vdW-DF2 predicts that BaPtGa (P63/mmc) (on the lattice of SrPtGa) has a computed electronic band gap of 0.00 eV.